NbVO5 [Cm], (010) slab, 9.3 Å thick layer by GGA-PBEsol → mean distance to the nearest neighbour 1.734 Å, distance between the film's outermost nuclei 8.451 Å, shortest distance between two atoms 1.588 Å
dititanium carbide (Ti2C) [R-3m], (11-20) slab, 7.7 Å thick layer by GGA-PBE → mean distance to the nearest neighbour 2.065 Å, distance between the film's outermost nuclei 6.136 Å, shortest distance between two atoms 2.014 Å